Calculated properties

r2SCAN predicts that ordered Ge$_{0.5}$Si$_{0.5}$O$_2$ [No. 113] (+1.6% biaxial strain in the (001) plane) has an electron effective mass m* of 0.36 mₑ.
HSE06 predicts that KAuCdS$_2$ [No. 13] (+0.5% uniaxial strain along [100]) has an electron effective mass m* of 0.41 mₑ.
PBEsol predicts that Pb$_4$SnSe$_2$Te$_3$ [No. 160] (remark: doubtful: the gap is so narrow that the bands may be inverted) has an electron effective mass m* of 0.11 mₑ.
HSE06 predicts that HfO$_2$ (hafnium oxide) [No. 31] (+3.38% shear strain between [100] and [010]) has an electron effective mass m* of 1.02 mₑ.
PBEsol gives ordered Cs$_{0.5}$Rb$_{0.5}$CaSb [No. 99] (on the lattice of CsRbCa2Bi2) an electron effective mass m* of 0.22 mₑ.
LDA gives Se2S [P1] (-3.6% biaxial strain in the (001) plane) an electron effective mass m* of 0.39 mₑ.
r2SCAN predicts that BaSrAl4O8 [P1] has an electron effective mass m* of 0.44 mₑ.
r²SCAN+D4 predicts that C$_{10}$H$_{10}$F$_6$IN$_2$P [No. 12] (-0.5% biaxial strain in the (100) plane) (remark: doubtful) has an electron effective mass m* of 2.43 mₑ.